TiZrI4 [No. 8] was studied in TM (remark: doubtful: it includes the strain energy of another functional's geometry), where its energy of formation equals -1.08 eV/atom. CdPb4STe4 [No. 166] was studied in PET-OMAD-S (machine-learned potential), where its energy of formation equals -0.38 eV/atom. Within MACE-MPA-0 (machine-learned potential), In3AlBa6O12 [No. 38] is found to have an energy of formation of -2.42 eV/atom. Within PBEsol, Cu6Pt [No. 166] is found to have an energy of formation of -0.03 eV/atom. Within r²SCAN, TiZn3 [P63/mmc] is found to have an energy of formation of -0.22 eV/atom. Within HSE06, Y4SiGeS2 [No. 119] (remark: doubtful: it includes the strain energy of another functional's geometry) is found to have an energy of formation of -1.65 eV/atom. V5RhPt4 [P4/mmm] was studied in PBEsol, where its energy of formation equals -0.54 eV/atom. Within SG4, V4TiZrN2 [No. 74] is found to have an energy of formation of -0.92 eV/atom. CdBeSe2 [No. 33] was studied in HSE06, where its energy of formation equals -0.82 eV/atom. SnPb2SeTe2 [No. 156] was studied in HSE06, where its energy of formation equals -0.44 eV/atom. Within r²SCAN, PtCoSi2 [No. 4] is found to have an energy of formation of -0.35 eV/atom. Within N12, Ti2Zr2HfN5 [No. 107] (remark: doubtful: it includes the strain energy of another functional's geometry) is found to have an energy of formation of -1.62 eV/atom. Within r2SCAN+D3(BJ), SnNbTeS2Se [No. 8] is found to have an energy of formation of -0.63 eV/atom. GaAlN2 [No. 156] was studied in PBEsol, where its energy of formation equals -1.07 eV/atom. Within PBEsol, GaInSrO4 [No. 74] is found to have an energy of formation of -2.04 eV/atom. Within SCAN, Au2BaGeS2Se2 [No. 18] (remark: doubtful: it includes the strain energy of another functional's geometry) is found to have an energy of formation of -0.83 eV/atom. Within PBEsol, Hf3Sc2N4 [No. 164] is found to have an energy of formation of -1.83 eV/atom. Within r²SCAN, Sn2InPd2RhY3 [No. 38] is found to have an energy of formation of -0.97 eV/atom. SrTaNO2 [Pmc21] was studied in PBEsol, where its energy of formation equals -2.52 eV/atom. Al6CoFe5 [No. 65] was studied in r2SCAN+rVV10 (remark: doubtful: it includes the strain energy of another functional's geometry), where its energy of formation equals -0.23 eV/atom. SnTiZr [No. 189] was studied in LDA (remark: doubtful: it includes the strain energy of another functional's geometry), where its energy of formation equals -0.49 eV/atom. Within rev-vdW-DF2, V2AgGa [P21/m] (remark: doubtful: it includes the strain energy of another functional's geometry) is found to have an energy of formation of -0.01 eV/atom. LaB8 [No. 191] was studied in optPBE-vdW, where its energy of formation equals 0.45 eV/atom. AlGaNa2O4 [No. 82] was studied in MACE-MPA-0 (machine-learned potential), where its energy of formation equals -2.35 eV/atom. Within rVV10, Mo2Se3S [P-1] is found to have an energy of formation of -0.55 eV/atom. Within r2SCAN+rVV10, NbTa3Ag4O12 [No. 229] is found to have an energy of formation of -2.21 eV/atom. InAu2BSe4 [No. 82] was studied in LAK (remark: doubtful: it includes the strain energy of another functional's geometry), where its energy of formation equals -0.19 eV/atom. ZrTi3N4H4 [I4mm] was studied in r²SCAN, where its energy of formation equals -0.89 eV/atom. Cu2InSn [Pmmn] was studied in PBEsol, where its energy of formation equals -0.02 eV/atom. ZnZr4Hf [No. 123] was studied in PBEsol, where its energy of formation equals -0.07 eV/atom. Within MACE-MPA-0 (machine-learned potential), SnHgCu2SeS3 [No. 8] is found to have an energy of formation of -0.30 eV/atom. Within SevenNet-0 (machine-learned potential), GdSeO3Cl [Pnma] is found to have an energy of formation of -2.07 eV/atom.